DFT results

- CH2CH2OH adsorbed on Ru(0001) precovered with 1.9 chd per nm², 1.59 nm² cell, chd: 1,3-cyclohexadiene: rev-vdW-DF2 d(O–H) in the adsorbate 0.99 Å
- CH$_3$CHOH on I-precovered Mo(110) (5.3 I/nm²), supercell area of 1.12 nm²: rev-vdW-DF2 (remark: the layer rearranges into a higher form than its reference, and a lower one may exist) d(O–H) in the adsorbate 0.98 Å
- H$_2$O adsorbed at Ir(111) with 2.5 nm⁻² of pre-adsorbed Me-amd, 1.61 nm² cell, Me-amd: N,N'-dimethylacetamidinate: rev-vdW-DF2 d(O–H) in the adsorbate 0.98 Å